Simulation summary

compound	symmetry	theory	magnetic moment [μB/atom]
Ag2TcCl6	R-3, #148	r2SCAN+rVV10	0.0
Ag3NiCl8	C2/m, #12	r2SCAN+U+rVV10	0.0